First-principles data

HSE run on O vacancy close to the interface between SiO₂ and 4H-SiC(112̄0), d = 3.9 Å from interface 1 into a-SiO₂, local coordination 2 × Si (remark: one site in one model; one charge is only metastable; not converged with the cell's size; this method missed its lab check) finished: transition level above valence band of 4H-SiC (+2/0) = -0.41 eV, transition level below conduction band of 4H-SiC (+2/0) = 3.54 eV, transition level above valence band of amorphous SiO2 (+2/0) = 1.92 eV, transition level below conduction band of amorphous SiO2 (+2/0) = 5.56 eV